formula & system & method & remark & result \\
\hline
clean TiN(100) & reaction NiCp2 → Ni(C5H5)* + C5H5* (NiCp2 = bis(cyclopentadienyl)nickel), at a gas pressure of 10 Pa, in a 1.16 nm² simulation cell & transition-state theory on r2SCAN+rVV10 & this method missed its lab check on sticking probabilities; from a constrained structure, not a true saddle; the adsorbed molecule has a nearly broken bond; with estimated vibrations & log₁₀ of the net reaction rate per surface site (s⁻¹) at 150 °C, side reactions ignored 4.3; log₁₀ of the net reaction rate per surface site (s⁻¹) at 250 °C, side reactions ignored 4.2; log₁₀ of the net reaction rate per surface site (s⁻¹) at 350 °C, side reactions ignored 4.2; log₁₀ of the net reaction rate per surface site (s⁻¹) at 450 °C, side reactions ignored 4.2 \\
bare (0001) face of ruthenium & reaction C9H22NO3Si* → C9H21NO3Si + H* at a full inhibitor layer of (3-aminopropyl)triethoxysilane (bound by APTES → SiC9H22NO3* + ½ H2; 1.3 per nm²), A = 1.57 nm² per cell & transition-state theory on optB88-vdW//r2SCAN+rVV10 & r2SCAN+rVV10 missed its lab check on layers' densities and losses; faster ways of decomposing weren't searched; the loss may only thin the layer & log₁₀ of the net reaction rate per surface site (s⁻¹) at 150 °C, side reactions ignored -15.0; log₁₀ of the net reaction rate per surface site (s⁻¹) at 250 °C, side reactions ignored -7.7; log₁₀ of the net reaction rate per surface site (s⁻¹) at 350 °C, side reactions ignored -2.9; log₁₀ of the net reaction rate per surface site (s⁻¹) at 450 °C, side reactions ignored 0.6 \\
bare (0001) face of cobalt & reaction CoCp(CO)2 → Co(C5H5)(CO)* + CO* (CoCp(CO)2 = dicarbonyl(cyclopentadienyl)cobalt) at a full inhibitor layer of aniline (bound by aniline → C6H6N* + ½ H2; 2.0 per nm²), less one molecule per cell,, at a gas pressure of 10 Pa, in a 1.47 nm² simulation cell & transition-state theory on r2SCAN+rVV10 & not checked against measurements; from a constrained structure, not a true saddle; with estimated vibrations & log₁₀ of the net reaction rate per surface site (s⁻¹) at 150 °C, side reactions ignored 4.3; log₁₀ of the net reaction rate per surface site (s⁻¹) at 250 °C, side reactions ignored 4.2; log₁₀ of the net reaction rate per surface site (s⁻¹) at 350 °C, side reactions ignored 4.2 \\
aminated monoclinic HfO2(001) with 3.8 × 10¹⁴ cm⁻² bridging NH2 and 3.8 × 10¹⁴ cm⁻² bridging OH & reaction C4H9S* → C4H8 + S* + H* at a full inhibitor layer of butanethiol (bound by BuSH + NH2* → C4H9S* + NH3; 3.8 per nm²), A = 1.06 nm² per cell & transition-state theory on rev-vdW-DF2//r2SCAN+rVV10 & r2SCAN+rVV10 missed its lab check on layers' densities and losses; a higher saddle may lie on the way; other bonds change too; the slab has a lower form; with estimated vibrations & log₁₀ of the net reaction rate per surface site (s⁻¹) at 150 °C, side reactions ignored -18.9; log₁₀ of the net reaction rate per surface site (s⁻¹) at 250 °C, side reactions ignored -12.7; log₁₀ of the net reaction rate per surface site (s⁻¹) at 350 °C, side reactions ignored -8.4; log₁₀ of the net reaction rate per surface site (s⁻¹) at 450 °C, side reactions ignored -5.4 \\
amorphous Si3N4 with 4.3×10¹⁴ cm⁻² NH2 and 4.3×10¹⁴ cm⁻² NH & reaction N-H* + HfCl4 → N-HfCl3* + HCl at a full inhibitor layer of phenol (bound by phenol → C6H5O* + H*; 1.7 per nm²), less one molecule per cell,, at a gas pressure of 10 Pa, in a 1.16 nm² simulation cell & transition-state theory on ωB97M-V//r2SCAN+rVV10 & not checked against measurements; its edge-sharing tetrahedra may be unusually reactive; one patch of a glass that a learned potential made; the slab has a lower form; with estimated vibrations & log₁₀ of the net reaction rate per surface site (s⁻¹) at 150 °C, side reactions ignored 3.8; log₁₀ of the net reaction rate per surface site (s⁻¹) at 250 °C, side reactions ignored 4.1; log₁₀ of the net reaction rate per surface site (s⁻¹) at 350 °C, side reactions ignored 4.1 \\
amorphous SiO2 dried to 1.4 free OH per nm², with strained Si atoms exposed & reaction C6H6N* + H2 → aniline + H* at a full inhibitor layer of aniline (bound by aniline → C6H6N* + H*; 1.4 per nm²), at a gas pressure of 10 Pa, in a 1.45 nm² simulation cell & transition-state theory on HSE06-D3(BJ)//r2SCAN+rVV10 & r2SCAN+rVV10 missed its lab check on layers' densities and losses; a higher saddle may lie on the way; a lower path may exist; one patch of a glass that a learned potential made; the slab has a lower form & log₁₀ of the net reaction rate per surface site (s⁻¹) at 150 °C, side reactions ignored -24.2; log₁₀ of the net reaction rate per surface site (s⁻¹) at 250 °C, side reactions ignored -19.0; log₁₀ of the net reaction rate per surface site (s⁻¹) at 350 °C, side reactions ignored -15.5; log₁₀ of the net reaction rate per surface site (s⁻¹) at 450 °C, side reactions ignored -13.0 \\
rutile SnO2(110), hydroxylated (terminal OH: 4.7 nm⁻², bridging OH: 4.7 nm⁻²) & reaction O-H* + MoO2Cl2 → O-MoO2Cl* + HCl, at a gas pressure of 10 Pa, in a 1.29 nm² simulation cell & transition-state theory on r2SCAN+rVV10 & this method missed its lab check on sticking probabilities; sensitive to the slab's thickness & log₁₀ of the net reaction rate per surface site (s⁻¹) at 150 °C, side reactions ignored 3.9; log₁₀ of the net reaction rate per surface site (s⁻¹) at 250 °C, side reactions ignored 3.2; log₁₀ of the net reaction rate per surface site (s⁻¹) at 350 °C, side reactions ignored 2.6; log₁₀ of the net reaction rate per surface site (s⁻¹) at 450 °C, side reactions ignored 2.3 \\
amorphous Al2O3 with 7.2 OH per nm² & reaction O-H* + SiCl4 → O-SiCl3* + HCl, 1.11 nm² cell, gas at 10 Pa & transition-state theory on rev-vdW-DF2//r2SCAN+rVV10 & this method missed its lab check on sticking probabilities; a lower path may exist; an adduct forms first, over the path's highest saddle; includes a surface proton's move; one patch of a glass that a learned potential made; other bonds change too; the slab has a lower form & log₁₀ of the net reaction rate per surface site (s⁻¹) at 150 °C, side reactions ignored 2.8; log₁₀ of the net reaction rate per surface site (s⁻¹) at 250 °C, side reactions ignored 2.2; log₁₀ of the net reaction rate per surface site (s⁻¹) at 350 °C, side reactions ignored 1.8; log₁₀ of the net reaction rate per surface site (s⁻¹) at 450 °C, side reactions ignored 1.5 \\
clean TiC(100) & reaction HfCp(NMe2)3 → Hf(NMe2)3* + C5H5* (HfCp(NMe2)3 = (cyclopentadienyl)tris(dimethylamido)hafnium), at a gas pressure of 10 Pa, in a 1.21 nm² simulation cell & transition-state theory on rev-vdW-DF2//r2SCAN+rVV10 & this method missed its lab check on sticking probabilities; a higher saddle may lie on the way; a structure isn't fully relaxed; the product can fall back, so it assumes a further step that takes 1 s; the saddle covers only part of the step; with estimated vibrations & log₁₀ of the net reaction rate per surface site (s⁻¹) at 150 °C, side reactions ignored -11.8; log₁₀ of the net reaction rate per surface site (s⁻¹) at 250 °C, side reactions ignored -13.4; log₁₀ of the net reaction rate per surface site (s⁻¹) at 350 °C, side reactions ignored -14.4; log₁₀ of the net reaction rate per surface site (s⁻¹) at 450 °C, side reactions ignored -15.1 \\
bare Cu(111) & reaction [C6H6N]* + Hf(MeCp)2Me2 → Me* + [C6H6N]Hf(MeCp)2Me (Hf(MeCp)2Me2 = dimethylbis(methylcyclopentadienyl)hafnium) at a full inhibitor layer of aniline (bound by aniline → C6H6N* + ½ H2; 5.4 per nm²), less one molecule per cell,, 1.48 nm² cell, gas at 10 Pa & transition-state theory on optB88-vdW//r2SCAN+rVV10 & not checked against measurements; a higher saddle may lie on the way; a lower path may exist; a surface atom is drawn up, over an unknown barrier; an inhibitor lifts off the surface, over an unknown barrier; an unconfirmed saddle; with estimated vibrations & log₁₀ of the net reaction rate per surface site (s⁻¹) at 150 °C, side reactions ignored -18.6; log₁₀ of the net reaction rate per surface site (s⁻¹) at 250 °C, side reactions ignored -14.7; log₁₀ of the net reaction rate per surface site (s⁻¹) at 350 °C, side reactions ignored -12.6 \\
a-MoO3 with 4.1 OH/nm² (Mo native oxide model) & reaction O-[C4H12NSi]* + MoO2Cl2 → O-MoO2Cl* + [C4H12NSi]Cl at a full inhibitor layer of bis(dimethylamino)dimethylsilane (bound by SiMe2(NMe2)2 + H* → SiC4H12N* + C2H7N; 2.0 per nm²), less one molecule per cell,, at a gas pressure of 10 Pa, in a 1.46 nm² simulation cell & transition-state theory on HSE06-D3(BJ)//r2SCAN+rVV10 & not checked against measurements; one patch of a glass that a learned potential made; with estimated vibrations & log₁₀ of the net reaction rate per surface site (s⁻¹) at 250 °C, side reactions ignored -8.4; log₁₀ of the net reaction rate per surface site (s⁻¹) at 400 °C, side reactions ignored -6.6; log₁₀ of the net reaction rate per surface site (s⁻¹) at 550 °C, side reactions ignored -5.5 \\
bare (110) face of tungsten & reaction HfCl4 → HfCl3* + Cl* at a full inhibitor layer of CF3C2H4SH (bound by CF3C2H4SH → C3H4SF3* + ½ H2; 6.1 per nm²), at a gas pressure of 10 Pa, in a 1.48 nm² simulation cell & transition-state theory on r2SCAN+rVV10 & not checked against measurements; a higher saddle may lie on the way; a product has no bond to the surface, and might desorb; an inhibitor lifts off the surface, over an unknown barrier; from a constrained structure, not a true saddle; includes a rearrangement of the surface; the inhibitors move aside, over an unknown barrier; the top may be a constrained point on the way into the layer; with estimated vibrations & log₁₀ of the net reaction rate per surface site (s⁻¹) at 150 °C, side reactions ignored -31.6; log₁₀ of the net reaction rate per surface site (s⁻¹) at 250 °C, side reactions ignored -25.8; log₁₀ of the net reaction rate per surface site (s⁻¹) at 350 °C, side reactions ignored -21.9 \\